DFT results

* amorphous Ga2O3, O vacancy (charge +1; the missing O was bonded to 3 Ga; nearest metals Ga at 1.7 Å, Ga at 2.0 Å, Ga at 2.3 Å, Ga at 3.3 Å and Ga at 3.3 Å): hybrid DFT (HSE06) (remark: not checked against measurements; a learned potential made the glass) energy relative to the average of the two neighboring charge states (positive if this form is never stable) 1.19 eV
* amorphous Ga-Zn oxide (Ga:Zn = 1:5), O vacancy holding two H (charge +1; as two H on metals; the missing O was bonded to 2 Ga and 1 Zn; nearest metals Ga at 1.7 Å, Zn at 1.8 Å, Ga at 2.9 Å, Zn at 3.5 Å and Zn at 3.5 Å): hybrid DFT (HSE06) (remark: not checked against measurements; a learned potential made the glass) energy relative to the average of the two neighboring charge states (positive if this form is never stable) 1.73 eV